At the GGA-PBE level, a gallium dopant on a silicon site (site 5 of 5) in ordered Sn0.0625Ge0.0625Si0.875 (P-42m) (1 in 28) shows a substitutional energy of 0.4 eV.